Computed values

crystal	case	method	remark	result
(111) surface of copper, initially bare, with 9.1 hydrogen atoms added per square nanometer	recoil ejection of CuH from the surface, whole CuH group kicked away from the surface along its normal, ligands shared with neighbours included, 9 Cu-Cu, 1 Cu-H and 2 H-Cu surface bonds, Cu 0.93 Å below the topmost atom, 0.66 nm² slab cell at 0 K	r2SCAN	-	average net atomic charge (Bader) per Cu atom bonded to it before the recoil is applied 0.07 e; average net atomic charge (Bader) per H atom bonded to it before the recoil is applied -0.26 e
the reaction RuCl2(CO)3* → RuCl2(CO)2* + CO* on Ru/Si-terminated CsCl-type RuSi(110) precovered with 3.1 N(CH3)2 per nm²	0.97 nm² cell	r2SCAN+rVV10//rev-vdW-DF2	the same calculation in rev-vdW-DF2 missed its lab check on clean surfaces' barriers; the surface itself rearranges; the layer rearranges into a higher form than its reference, and a lower one may exist; further bonds break past the saddle	E$_a$ from the adsorbed reactant 0.73 eV; transition-state energy relative to the gas-phase reactant -2.75 eV; transition-state destabilization relative to the clean surface, both energies referenced to the gas (positive = less stable) 0.15 eV